Calculated properties

Formula; Symmetry; System; Theory; Remark; Result; measured
cubic antiperovskite Ba3NAs; -; +0.5% uniaxial strain along [111]; PET-OMat-S (machine-learned potential); -; lowest optical-branch frequency at the BZ center (negative for an imaginary mode) -134.8 1/cm; -
tetragonal In2PAs; P-4m2; +2.25% biaxial strain in the (001) plane; PET-OMat-S (machine-learned potential); -; lowest optical-branch frequency at the BZ center (negative for an imaginary mode) 60.25 1/cm; -
zinc-blende silicon carbide; -; +1.2% uniaxial strain along [001]; EDIP (force field); -; lowest optical-branch frequency at the BZ center (negative for an imaginary mode) 1074 1/cm; -
ZrWSiN; R3m; -; DFT (LDA); -; lowest optical-branch frequency at the BZ center (negative for an imaginary mode) 142.6 1/cm; -
AgCrS2; R3m; -; DFT (r2SCAN); -; lowest optical-branch frequency at the BZ center (negative for an imaginary mode) 31.00 1/cm; -
CsNbF6; R-3; -1.5% uniaxial strain along [0001]; DFT (PBEsol); doubtful; lowest optical-branch frequency at the BZ center (negative for an imaginary mode) 35.27 1/cm; -
trigonal Hg4SSe2Te; P3m1; -; DFT (LDA); -; lowest optical-branch frequency at the BZ center (negative for an imaginary mode) 14.31 1/cm; -
orthorhombic Mg2HgSSe2; Imm2; -; MACE-MPA-0 (machine-learned potential); -; lowest optical-branch frequency at the BZ center (negative for an imaginary mode) 33.11 1/cm; -
HfSSe; P2/m; -1% uniaxial strain along [001]; PBE+D3(BJ); -; lowest optical-branch frequency at the BZ center (negative for an imaginary mode) 59.35 1/cm; -
rhombohedral NaAsF4; R-3m; -; PET-MAD-S 1.6+D3(BJ) (machine-learned potential); -; lowest optical-branch frequency at the BZ center (negative for an imaginary mode) -249.7 1/cm; -
trigonal GaIn2As3; P3m1; -; PET-OMat-S (machine-learned potential); -; lowest optical-branch frequency at the BZ center (negative for an imaginary mode) 39.09 1/cm; -
cubic YAg2; Fd-3m; -; DFT (PBE); -; lowest optical-branch frequency at the BZ center (negative for an imaginary mode) 55.21 1/cm; -
hexagonal Cr2PAs; P-6m2; -; DFT (PBE); -; lowest optical-branch frequency at the BZ center (negative for an imaginary mode) 197.6 1/cm; -
tetragonal niobium phosphide; I4_1md; -; DFT (LDA); -; lowest optical-branch frequency at the BZ center (negative for an imaginary mode) 188.2 1/cm; -
tetragonal MgKSb; P4/nmm; -3% biaxial strain in the (001) plane; DFT (LDA); -; "lowest optical-branch frequency at the BZ center (negative for an imaginary mode) 77.20 1/cm; average electronic part of the relative permittivity 7.798; zero-frequency electronic refractive index (directional average) 2.792"; -
tetragonal BiLiTl2Cl6; P4/mmm; on the lattice of Cs2LiBiCl6; PET-OMat-S (machine-learned potential); -; lowest optical-branch frequency at the BZ center (negative for an imaginary mode) -112.7 1/cm; -
cubic BaZrO3; Pm-3m; started as Pm-3m; DFT (PBEsol); -; "lowest optical-branch frequency at the BZ center (negative for an imaginary mode) 88.59 1/cm; average electronic part of the relative permittivity 4.934; zero-frequency electronic refractive index (directional average) 2.221; birefringence Δn (ne − no) 0.000"; electronic permittivity = 4
ZnCdCl4; -; 2D form, +2% biaxial strain in its plane; DFT (PBE); -; lowest optical-branch frequency at the BZ center (negative for an imaginary mode) 53.33 1/cm; -
rhombohedral AlScN2; R-3m; -; PET-OMat-S (machine-learned potential); -; lowest optical-branch frequency at the BZ center (negative for an imaginary mode) 205.8 1/cm; -
orthorhombic GeTeSe4; Cmmm; -; MACE-MPA-0 (machine-learned potential); -; lowest optical-branch frequency at the BZ center (negative for an imaginary mode) -74.92 1/cm; -
hexagonal MoWN2; P-6m2; -2% biaxial strain in the (0001) plane; PET-MAD-S 1.6 (machine-learned potential); -; lowest optical-branch frequency at the BZ center (negative for an imaginary mode) 104.1 1/cm; -
cubic SnInK; F-43m; -; PBE+D3(BJ); -; lowest optical-branch frequency at the BZ center (negative for an imaginary mode) 115.8 1/cm; -
PbSiAsSb; R3m; -; DFT (LDA); -; lowest optical-branch frequency at the BZ center (negative for an imaginary mode) 39.04 1/cm; -
orthorhombic HgRbSe; Cmcm; -; MACE-MPA-0 (machine-learned potential); -; lowest optical-branch frequency at the BZ center (negative for an imaginary mode) -90.92 1/cm; -
monoclinic AlYN2; C2/m; -; PET-MAD-S 1.6 (machine-learned potential); -; lowest optical-branch frequency at the BZ center (negative for an imaginary mode) -102.4 1/cm; -
trigonal ZnMgTe2; P3m1; -; SevenNet-l3i5 (machine-learned potential); -; lowest optical-branch frequency at the BZ center (negative for an imaginary mode) 40.14 1/cm; -
rhombohedral HgBe3S2Te2; R3m; -; MACE-MPA-0 (machine-learned potential); -; lowest optical-branch frequency at the BZ center (negative for an imaginary mode) 34.04 1/cm; -
NiCuIn; P3m1; -; SevenNet-0 (machine-learned potential); -; lowest optical-branch frequency at the BZ center (negative for an imaginary mode) 55.81 1/cm; -
monoclinic PtHfS2Se2; Pm; -; r2SCAN+rVV10; -; lowest optical-branch frequency at the BZ center (negative for an imaginary mode) 68.42 1/cm; -
9R-barium germanate; -; -; rigid-ion Morse (force field); -; lowest optical-branch frequency at the BZ center (negative for an imaginary mode) 86.34 1/cm; -
tetragonal NaO4I; I4_1/a; -2.4% uniaxial strain along [110]; DFT (LDA); -; lowest optical-branch frequency at the BZ center (negative for an imaginary mode) 89.65 1/cm; -
zinc-blende gallium(III) phosphide; F-43m; +1.6% biaxial strain in the (001) plane; MACE-MPA-0 (machine-learned potential); -; lowest optical-branch frequency at the BZ center (negative for an imaginary mode) 320.7 1/cm; -